Ge2SiN4 in Pm, No. 6, +1% biaxial strain in the (001) plane | PBEsol | mean in-plane stress σ_∥ (positive = tensile) 3.701 GPa
rhombohedral YOF in R-3m, -2.4% biaxial strain in the (0001) plane | PBEsol | mean in-plane stress σ_∥ (positive = tensile) -6.505 GPa
TiSiN2O in P21, No. 4, +4.5% biaxial strain in the (001) plane | r2SCAN | mean in-plane stress σ_∥ (positive = tensile) 8.667 GPa
ordered W0.75Mo0.25O3 in P4mm, No. 99, +2% biaxial strain in the (001) plane, other dimensions held | PBEsol | mean in-plane stress σ_∥ (positive = tensile) 10.03 GPa